Simulation summary

Crystal	Space group	Theory	Result
AlN₈Ti₇	Fm3̄m, no. 225	r²SCAN	3p orbital population per Al atom (occupied states) 0.7; occupied Al 3p band center relative to the Fermi level -6.89 eV; 3d orbital population per Ti atom (occupied states) 2.5; occupied Ti 3d band center relative to the Fermi level -4.04 eV; 2p orbital population per N atom (occupied states) 4.3; occupied N 2p band center relative to the Fermi level -5.48 eV
B₂Nb₂Os	P4/mnc, no. 128	r²SCAN	4d orbital population per Nb atom (occupied states) 4.1; occupied Nb 4d band center relative to the Fermi level -3.67 eV; 5d orbital population per Os atom (occupied states) 6.8; occupied Os 5d band center relative to the Fermi level -3.69 eV; 2p orbital population per B atom (occupied states) 2.5; occupied B 2p band center relative to the Fermi level -4.31 eV
CaLa₅Te₆	C2/m, no. 12	r2SCAN+rVV10	5d orbital population per La atom (occupied states) 2.2; 4f orbital population per La atom (occupied states) 0.2; occupied La 4f band center relative to the Fermi level -2.08 eV; 5s orbital population per Te atom (occupied states) 1.6; occupied Te 5s band center relative to the Fermi level -12.26 eV; 5p orbital population per Te atom (occupied states) 4.5
Ge₂Rh₃Zr	P6₃/mmc, no. 194	r²SCAN	4d orbital population per Zr atom (occupied states) 2.8; occupied Zr 4d band center relative to the Fermi level -2.92 eV; 4d orbital population per Rh atom (occupied states) 8.3; occupied Rh 4d band center relative to the Fermi level -3.18 eV; 4s orbital population per Ge atom (occupied states) 1.3; occupied Ge 4s band center relative to the Fermi level -9.81 eV
Au₄BrCs₅	Immm, no. 71	r²SCAN	5p orbital population per Cs atom (occupied states) 6.0; Cs 5p-band center vs. VBM (occupied states) -7.70 eV; 5d orbital population per Au atom (occupied states) 10; Au 5d-band center vs. VBM (occupied states) -1.31 eV; 4p orbital population per Br atom (occupied states) 5.8; Br 4p-band center vs. VBM (occupied states) -1.62 eV
HfLa₂Pd₉	P4/mmm, no. 123	r²SCAN	5d orbital population per La atom (occupied states) 2.2; occupied La 5d band center relative to the Fermi level -3.08 eV; 4f orbital population per La atom (occupied states) 0.3; occupied La 4f band center relative to the Fermi level -2.64 eV; 5d orbital population per Hf atom (occupied states) 2.7; occupied Hf 5d band center relative to the Fermi level -3.38 eV
CaO₈Sr₂V₂	R3̄m, no. 166	r²SCAN	3d orbital population per V atom (occupied states) 3.0; V 3d-band center vs. VBM (occupied states) -2.82 eV; 2p orbital population per O atom (occupied states) 5.0; O 2p-band center vs. VBM (occupied states) -1.72 eV
CuPS₃Tl	P2₁/c, no. 14	r²SCAN	6s orbital population per Tl atom (occupied states) 1.9; Tl 6s-band center vs. VBM (occupied states) -4.40 eV; 6p orbital population per Tl atom (occupied states) 0.9; 3d orbital population per Cu atom (occupied states) 9.7; Cu 3d-band center vs. VBM (occupied states) -1.37 eV; 3p orbital population per P atom (occupied states) 2.9
C11H12O7S	P21/m	r2SCAN+rVV10	3p orbital population per S atom (occupied states) 2.7; S 3p-band center vs. VBM (occupied states) -3.88 eV
Cs₂F₁₂Mg₃Y	R3̄m, no. 166	r²SCAN	5p orbital population per Cs atom (occupied states) 6.0; occupied Cs 5p band center relative to the Fermi level -4.51 eV; 4d orbital population per Y atom (occupied states) 1.0; occupied Y 4d band center relative to the Fermi level -1.90 eV; 2p orbital population per F atom (occupied states) 5.7; occupied F 2p band center relative to the Fermi level -1.22 eV
CoGa₃Pt₄Y₂	P4̄m2, no. 115	r²SCAN	4d orbital population per Y atom (occupied states) 1.9; occupied Y 4d band center relative to the Fermi level -2.83 eV; 3d orbital population per Co atom (occupied states) 7.6; occupied Co 3d band center relative to the Fermi level -2.69 eV; 5d orbital population per Pt atom (occupied states) 9.0; occupied Pt 5d band center relative to the Fermi level -3.88 eV
CeF₇Tl₃	Cm, no. 8	r²SCAN	6s orbital population per Tl atom (occupied states) 1.8; Tl 6s-band center vs. VBM (occupied states) -1.81 eV; 6p orbital population per Tl atom (occupied states) 0.4; Tl 6p-band center vs. VBM (occupied states) -2.78 eV; 5d orbital population per Ce atom (occupied states) 1.2; Ce 5d-band center vs. VBM (occupied states) -3.56 eV